DFT results

aqueous [VF3(OH)(H2O)2], distorted octahedral, doublet by ωB97M-V/SMD//B3LYP-D4 with no outer waters → lowest V–F Wiberg bond index 0.71, maximum V–F Wiberg bond index 0.73, WBO(V–OH) 0.98, lowest V–OH2 Wiberg bond index 0.21, largest Wiberg index between vanadium and any aqua ligand 0.26
VOF4(H2O)⁻ (aq), distorted octahedral structure, 2S + 1 = 1 by ωB97M-V/SMD//B3LYP-D4 with no outer waters → lowest V–F Wiberg bond index 0.63, maximum V–F Wiberg bond index 0.64, WBI for the terminal V–oxo bond 2.07, V–OH2 Wiberg bond index 0.10
VF3(H2O)3⁺ (aq), octahedral structure, 2S + 1 = 2 by ωB97M-V/SMD//B3LYP-D4 with no outer waters → lowest V–F Wiberg bond index 0.78, maximum V–F Wiberg bond index 0.84, lowest V–OH2 Wiberg bond index 0.30, largest Wiberg index between vanadium and any aqua ligand 0.41